orthorhombic NbTiSiGe (Pmmm), ε = +3% along [001], all other strain components zero by DFT-PBEsol → density of states within about 0.2 eV of the Fermi level 0.588 states/eV per atom, energy relative to the unstrained cell 10.69 meV/atom, uniaxial stress, positive in tension 7.238 GPa
rhombohedral Ca<sub>2</sub>P (R-3m), under biaxial strain of -0.5% in the (0001) plane by r²SCAN+D3(BJ) → lattice constant a 4.176 Å, lattice constant c 20.26 Å, density 1.809 g/cm³, mean distance to the nearest neighbour 2.817 Å, shortest distance from P to its first shell of neighbours 2.817 Å, longest distance from P to its first shell of neighbours 2.817 Å